First-principles data

In the lab, SrMoO4 (I41/a) shows a formation enthalpy of -1544 kJ/mol, or -2.667 eV/atom.
Q: What does HSE06 hybrid DFT give for tetragonal strontium molybdate?
A: The formation energy per atom is -2.57 eV per atom.